DFT results

formula  case  functional  remark  result
complex of O with a Si dangling bond (three Si neighbors) in the vicinity of the Si(001)/HfSiO4 interface  0.6 Å into the Si from interface 2, the lower (001) face of Si against HfSiO4  HSE06 hybrid DFT  one site in one model; the site was built around H, so may be tight; a lower structure may be missing; the passivant also bonds to other atoms; includes a wider rearrangement of the stack; not checked against measurements  oxygen binding energy (positive when bound, relative to the free atom) for a charge-conserving reaction at q = -1 5.77 eV; energy required to remove O as a free atom with E_F at the top of the Si valence band 4.83 eV; E_b vs. free O atom (E_F at Si midgap, positive if bound) 5.48 eV; oxygen binding energy referenced to the free atom for a Fermi level at the silicon conduction band edge (positive when bound) 5.77 eV
SiO2 on Si0.75Ge0.25(110) strained to the silicon lattice  Si dangling bond (backed by three Si, a centre of the Pb family) with added O near the interface, 0.8 Å into the Si0.75Ge0.25 from interface 2  r2SCAN meta-GGA  one site in one model; the site was built around H, so may be tight; a lower structure may be missing; the passivant also bonds to other atoms; the defect moves or rebonds away from this site; not checked against measurements  oxygen binding energy (positive when bound, relative to the free atom) for a charge-conserving reaction at q = +1 6.31 eV; oxygen binding energy (positive when bound, relative to the free atom) for a charge-conserving reaction at q = 0 6.03 eV; O BE w.r.t. isolated atom (Fermi level at Si0.75Ge0.25 VB maximum, positive = bound) 6.08 eV; E_bind(O) (isolated-atom reference, exothermic positive, E_F at midgap of Si0.75Ge0.25) 6.03 eV; oxygen binding energy referenced to the isolated atom in the n-type limit (Fermi energy at the CBM of Si0.75Ge0.25, positive if favorable) 6.03 eV